{"compound": "α-quartz SiO2", "space_group": "P3221", "system": "Hf on Si's site next to interstitial O, charge -1, spin 1/2, about C1 symmetry, nucleus: Si with 5 O at 1.65 to 1.79 Å, 1.79 Å from the atom with the most spin", "method": "HSE06", "remark": "the isotropic part lacks core polarization", "²⁹Si isotropic hf coupling (A_xx + A_yy + A_zz)/3 [MHz]": 43.4, "²⁹Si anisotropic hyperfine parameter b (with A∥ = a + 2b) [MHz]": -1.36}
{"compound": "the reaction Rh(MeCp)(chd)(g) → Rh(s) + chd(g) + cyclo[C(CH2)CHCHCHCH](g) + 1/2 H2(g)", "system": "chd: 1,3-cyclohexadiene", "method": "r2SCAN+rVV10//rev-vdW-DF2", "remark": "this method missed its lab check, putting depositions too far uphill", "ZPE-uncorrected reaction energy (electronic energies only) [eV]": 1.55, "reaction free energy ΔG(T = 200 °C, p_i = 1 bar for each gas) [eV]": 0.23, "reaction free energy ΔG(T = 300 °C, p_i = 1 bar for each gas) [eV]": -0.01, "reaction free energy ΔG(T = 400 °C, p_i = 1 bar for each gas) [eV]": -0.24}
{"compound": "polar Pca2₁ ZrO2 containing Gd on 6.25% of cation sites together with compensating O-site vacancies on 1.56% of O sites", "system": "(111) layer biaxially strained by +2%, one Zr30Gd2O63 quasirandom cell, no configurational averaging", "method": "r2SCAN+rVV10", "mean net Bader charge of Gd [e]": 2.22, "mean net Bader charge of Zr [e]": 2.69, "mean net Bader charge of O [e]": -1.35}
{"compound": "magnesium–tellurium neutral-atom pair in isolation", "system": "lowest state identified, negative values mean the tellurium end is negative", "method": "scalar-relativistic r2SCAN", "dipole moment at R = 0.6 Å [D]": 3.77, "dipole moment at R = 0.7 Å [D]": 1.41, "dipole moment at R = 0.8 Å [D]": 0.37, "dipole moment at R = 0.9 Å [D]": -0.38, "dipole moment at R = 1 Å [D]": -0.93, "dipole moment at R = 1.1 Å [D]": -1.32}
{"compound": "clean α-Al2O3(0001)", "system": "C atom (in C2H5Al; bonded to 2 H, C and Al) of reacted AlEt3 (split into C2H5Al (on O) and 2 × C2H5 (on Al)), at a coverage of 0.73/nm²", "method": "r2SCAN ΔSCF on r2SCAN+rVV10 geometries", "remark": "not checked against measurements; other products may be lower", "C 1s chemical shift referenced to C attached to 2 H, C and Al in triethylaluminum (TEA) vapor [eV]": -1.28, "initial-state part of the C 1s shift (relative to C bonded to 2 H, C and Al in gaseous AlEt3) [eV]": -0.39, "final-state (screening) part of the C 1s shift (relative to C bonded to 2 H, C and Al in gaseous AlEt3) [eV]": -0.89}
{"compound": "oxygen–iridium neutral-atom pair in isolation", "system": "for the lowest-energy unrestricted determinant found", "method": "scalar-relativistic r2SCAN", "twice the total spin projection (2S_z) at 0.2 Å": 1, "twice the total spin projection (2S_z) at 0.25 Å": 1, "twice the total spin projection (2S_z) at 0.3 Å": 1, "twice the total spin projection (2S_z) at 0.35 Å": 3, "twice the total spin projection (2S_z) at 0.4 Å": 3, "twice the total spin projection (2S_z) at 0.45 Å": 3}
{"compound": "gaseous AsH2I⁻", "system": "doublet, anion of: iodoarsine", "method": "ωB97X-D3(BJ)", "centre-to-ligand As–H distance [Å]": 1.520, "r(As-I) [Å]": 3.205, "H–As–H interatomic angle [deg]": 92, "θ(H–As–I) [deg]": 86}
{"compound": "Ge-I", "system": "diffusion of interstitial P, path: the lowest for long-range travel, charge +1", "method": "HSE06", "remark": "a rival form or path lies close; the same calculation in r2SCAN missed its lab check", "lowest principal component of the activation elastic dipole tensor, transition state minus the orientation average of the ground state (positive if the crystal expands) [eV]": -9.5, "intermediate principal component of the activation elastic dipole, saddle point minus orientation-averaged ground state (positive if it expands the crystal) [eV]": 0.4, "highest principal value of the activation elastic dipole tensor (saddle point minus orientation-averaged ground state, positive for expansion) [eV]": 5.6}
{"compound": "elementary step COOH* + * → CO2* + H* on Ir(111)", "method": "optB88-vdW//rev-vdW-DF2", "remark": "the same calculation in rev-vdW-DF2 missed its lab check", "E_a from the adsorbed reactant [eV]": 1.03}
{"compound": "an adlayer of CH2CHCH2 on Co/Si-terminated CoSi(100)", "system": "1.17 nm² cell", "method": "RPBE//rev-vdW-DF2", "remark": "not checked against measurements; a forced packing, past saturation", "E_f per adsorbate at 7.7 nm⁻² (average, referenced to CH4(g) and H2(g)) [eV]": 4.64}
{"compound": "polar Pca2₁ HfO2 with cation-site fractions of 6.25% Ba and 6.25% Mo", "system": "fully relaxed, one Hf28Ba2Mo2O64 special quasirandom structure (SQS), single-domain, x_1 along the long axis and x_3 along P, with P referenced to fluorite", "method": "r2SCAN", "remark": "not checked against measurements; uncertain, as one strain is very soft", "piezoelectric charge constant d33 [pm/V]": -5.2, "piezoelectric charge constant d31 [pm/V]": -21.5, "piezoelectric charge constant d32 [pm/V]": 0.4, "piezoelectric charge constant d15 [pm/V]": -11.5, "piezoelectric charge constant d24 [pm/V]": 13.9}
{"compound": "clean silicon (100) surface with p(2×2) ordering of buckled dimers", "system": "reaction Si2H6 → SiH3* + SiH3*, A = 1.18 nm², P = 10 Pa", "method": "transition-state theory on rev-vdW-DF2//r2SCAN+rVV10", "remark": "this method missed its lab check on sticking probabilities; a lower path may exist; an approximate top, which may be no true saddle", "log10 of the site-normalized net reaction rate in s⁻¹ at 150 °C, with competing channels neglected": -0.2, "log10 of the site-normalized net reaction rate in s⁻¹ at 250 °C, with competing channels neglected": 0.1, "log10 of the site-normalized net reaction rate in s⁻¹ at 350 °C, with competing channels neglected": 0.3, "log10 of the site-normalized net reaction rate in s⁻¹ at 450 °C, with competing channels neglected": 0.4}
{"compound": "a-InGaZnO (In:Ga:Zn = 1:3:2)", "system": "O atom (bonded to 2 Ga and 1 Zn; 3.10 Å from the defect) at an O vacancy (charge +2; the missing O was bonded to 2 Ga and 1 Zn; nearest metals Ga at 2.3 Å, Zn at 2.7 Å, Ga at 3.2 Å, Ga at 3.4 Å and Zn at 3.5 Å)", "method": "r2SCAN", "remark": "not checked against measurements; a learned potential made the glass; without the cell's charged background, about 0.2 eV higher per unit of positive charge; with the core hole its sign may differ", "O 1s binding energy shift in the initial-state approximation, relative to the O mean in the pristine film [eV]": -0.18, "ΔE_B(O 1s, initial state) with respect to the same site in the defect-free cell [eV]": 0.32}
{"compound": "pristine surface of amorphous InGaZnO4", "system": "surface O atom (bonded to 2 Ga, and to Hf of the adsorbate; 0.2 Å below the adsorbate-free surface's top heavy atom) beside intact adsorbed HfCp(NMe2)3, at a coverage of 0.86/nm²", "method": "r2SCAN on r2SCAN+rVV10 geometries", "remark": "one small patch, and a learned potential made the glass", "ground-state q_Bader(O) [e]": -1.30, "net Bader charge of the core-ionized oxygen atom, core-hole charge included [e]": -0.80}
{"compound": "an adatom of S on the Se face on free-standing monolayer WSSe (Janus 2H)", "method": "r2SCAN+rVV10", "remark": "the same atoms are lower as another defect; such values missed their lab check", "ε(0/−) − E_v [eV]": 2.13, "E_c − ε(0/−) [eV]": -0.28, "charge-state transition energy E(0/-1) on the absolute vacuum scale [eV]": -3.53}
{"compound": "C-type Y2O3", "system": "H at an interstitial site (H_i), charge 0, spin 1/2, about C3 symmetry, nucleus: Y with 6 O at 2.25 to 2.33 Å, 4.2 Å from the atom with the most spin, mean of 3 alike", "method": "r2SCAN on HSE06 geometries", "remark": "this charge is never the stable one; the isotropic part lacks core polarization", "A_iso(⁸⁹Y) [MHz]": -0.34, "⁸⁹Y uniaxial hyperfine constant (A∥ − a_iso)/2 [MHz]": -0.13}